With r2SCAN, we obtain for Cu substituting for Sc at the Σ11 (113)[1-10] symmetric tilt grain boundary in L12 Al3Sc (solute concentration per unit boundary area: 1.81 nm⁻²) a min. Cu-Al interatomic distance, d_min of 2.50 Å, a min. Cu-Sc interatomic distance, d_min of 2.87 Å, a QTAIM (Bader) atomic charge of the Cu solute of -1.13 e and a solute-induced expansion normal to the boundary (relative to the clean boundary) of -0.16 Å.